Simulation summary

Formula  System  Functional  Remark  ΔE‡ relative to the separated reactants [eV]  Activation barrier from the adsorbed state [eV]
amorphous SiO2 with 4.1 OH per nm²  reaction [C4H10O3P]* + Ru(chd)(CO)3 → [C4H10O3P]Ru(chd)(CO)2* + CO (Ru(chd)(CO)3 = tricarbonyl(1,3-cyclohexadiene)ruthenium) at a full inhibitor layer of butylphosphonic acid (bound by BuPO3H2 + OH* → PC4H10O3* + H2O; 3.4 per nm²), 1.45 nm² cell  ωB97M-V//r²SCAN+rVV10  not checked against measurements; from a constrained structure, not a true saddle; one patch of a glass that a learned potential made; the slab has a lower form  0.65  1.49